Computed values

- amorphous SiOCN containing 11 atomic percent hydrogen (modeled as Si$_{40}$O$_{40}$N$_{18}$C$_{10}$H$_{14}$), reaction Si-O + NH3 → Si-NH2 + H-O of one molecule with one Si-O bond, at one 1.62 Å bond picked as typical, with the attacked Si bonded to 3 O and 1 N, and the leaving O to 2 Si at an angle of 120° to the bond: r2SCAN on r2SCAN+rVV10 geometries (remark: not checked against measurements; the glass is a bond-switching model) energy of the molecule beside the bond before it reacts (relative to the free gas and the empty glass) -0.39 eV
- amorphous hydrogenated silicon carbonitride (a-SiCN:H) containing 39 at.% hydrogen (Si$_{36}$N$_{22}$C$_{28}$H$_{54}$ model), reaction Si-CH3 + H2S → Si-SH + CH4 of one molecule with one Si-CH3 bond, at one 1.87 Å bond picked as typical, with the attacked Si bonded to 1 H and 3 C, and the leaving C to 3 H and 1 Si at angles of 105°, 113° and 114° to the bond: r2SCAN on r2SCAN+rVV10 geometries (remark: not checked against measurements; the glass is a bond-switching model) energy of the molecule beside the bond before it reacts (relative to the free gas and the empty glass) 0.01 eV
- amorphous carbon-doped silicon oxide (SiCOH) with a methyl/Si molar ratio of unity (represented by Si$_{22}$C$_{22}$O$_{33}$H$_{66}$), reaction Si-O + NH3 → Si-NH2 + H-O of one molecule with one Si-O bond, at one 1.63 Å bond picked as typical, with the attacked Si bonded to 3 O and 1 C, and the leaving O to 2 Si at an angle of 148° to the bond: PBE0-D3(BJ) on r2SCAN+rVV10 geometries (remark: not checked against measurements; the glass is a bond-switching model) energy of the molecule beside the bond before it reacts (relative to the free gas and the empty glass) -0.02 eV
- borophosphosilicate glass with three B and two P to 14 Si (modelled as Si28B6P4O75), reaction P-O + HF → P-F + H-O of one molecule with one P-O bond, at one 1.56 Å bond picked as typical, with the attacked P bonded to 4 O, and the leaving O to 1 P and 1 Si at an angle of 134° to the bond: PBE0-D3(BJ) on r2SCAN+rVV10 geometries (remark: not checked against measurements; the glass is a bond-switching model) energy of the molecule beside the bond before it reacts (relative to the free gas and the empty glass) -0.50 eV
- carbon-bridged OSG (SiCOH) with bridging CH$_{2}$:O = 1:3 (model Si$_{32}$C$_{16}$O$_{48}$H$_{32}$), reaction Si-O + H2 → Si-H + H-O of one molecule with one Si-O bond, at one 1.63 Å bond picked for a low transition state, with the attacked Si bonded to 3 O and 1 C, and the leaving O to 2 Si at an angle of 138° to the bond: rev-vdW-DF2 on r2SCAN+rVV10 geometries (remark: not checked against measurements; the glass is a bond-switching model) energy of the molecule beside the bond before it reacts (relative to the free gas and the empty glass) -0.14 eV
- amorphous Si:H at 10 at.% H concentration (cell composition H$_{12}$Si$_{108}$), reaction Si-H + H2O → Si-OH + H2 of one molecule with one Si-H bond, at one 1.5 Å bond picked for a low transition state, with the attacked Si bonded to H at 1.50, Si at 2.30, Si at 2.32 and Si at 2.32 Å, and the leaving H to 1 Si: r2SCAN+rVV10 (remark: not checked against measurements; a learned potential made the glass; some cells of the glass have a lower form) energy of the molecule beside the bond before it reacts (relative to the free gas and the empty glass) -0.50 eV
- HfAl$_{2}$O$_{5}$ (amorphous), reaction Al-O + NH3 → Al-NH2 + H-O of one molecule with one Al-O bond, at one 1.83 Å bond picked for a low transition state and for a low product, with the attacked Al bonded to 4 O, and the leaving O to 2 Al and 1 Hf at angles of 109° and 132° to the bond: r2SCAN+rVV10 (remark: not checked against measurements; a learned potential made the glass; other bonds change too; the search is unsure in glasses with a metal) energy of the molecule beside the bond before it reacts (relative to the free gas and the empty glass) 0.35 eV
- amorphous SiBCN containing 8 atomic percent hydrogen (modeled as Si$_{28}$B$_{24}$N$_{54}$C$_{8}$H$_{10}$), reaction Si-N + H2 → Si-H + H-N of one molecule with one Si-N bond, at one 1.75 Å bond picked as typical, with the attacked Si bonded to 4 N, and the leaving N to 1 B and 2 Si at angles of 109° and 129° to the bond: r2SCAN+rVV10 (remark: not checked against measurements; the glass is a bond-switching model; this glass's gap and easiest reactions may be those of defects) energy of the molecule beside the bond before it reacts (relative to the free gas and the empty glass) 0.34 eV
- silicon-rich hydrogenated amorphous silicon nitride (SiN:H) with 13% H (modelled as Si52N56H16), reaction Si-N + NH3 → Si-NH2 + H-N of one molecule with one Si-N bond, at one 1.71 Å bond picked as typical, with the attacked Si bonded to 1 H and 3 N, and the leaving N to 3 Si at angles of 115° and 118° to the bond: PBE0-D3(BJ) on r2SCAN+rVV10 geometries (remark: not checked against measurements; the glass is a bond-switching model; other bonds change too; includes a lasting rearrangement of the glass) energy of the molecule beside the bond before it reacts (relative to the free gas and the empty glass) 0.49 eV
- amorphous SiO2, reaction Si-O + HF → Si-F + H-O of one molecule with one Si-O bond, at one 1.63 Å bond picked as typical, with the attacked Si bonded to 4 O, and the leaving O to 2 Si at an angle of 126° to the bond: rev-vdW-DF2 on r2SCAN+rVV10 geometries (remark: not checked against measurements; a learned potential made the glass) energy of the molecule beside the bond before it reacts (relative to the free gas and the empty glass) -0.38 eV
- porous OSG (SiCOH) with CH3/Si = 2/3 (Si$_{27}$C$_{18}$O$_{45}$H$_{54}$ cell), reaction Si-CH3 + HCl → Si-Cl + CH4 of one molecule with one Si-CH3 bond, at one 1.84 Å bond picked for a low product, with the attacked Si bonded to 3 O and 1 C, and the leaving C to 3 H and 1 Si at angles of 110°, 111° and 111° to the bond: r2SCAN+rVV10 (remark: not checked against measurements; the glass is a bond-switching model) energy of the molecule beside the bond before it reacts (relative to the free gas and the empty glass) -0.41 eV
- Si$_{30}$C$_{10}$O$_{55}$H$_{30}$ supercell representing OSG (SiCOH) with 1 terminal methyl per 3 Si, reaction Si-CH3 + H2O → Si-OH + CH4 of one molecule with one Si-CH3 bond, at one 1.83 Å bond picked for a low transition state, with the attacked Si bonded to 3 O and 1 C, and the leaving C to 3 H and 1 Si at angles of 109°, 111° and 113° to the bond: r2SCAN on r2SCAN+rVV10 geometries (remark: not checked against measurements; the glass is a bond-switching model) energy of the molecule beside the bond before it reacts (relative to the free gas and the empty glass) -0.21 eV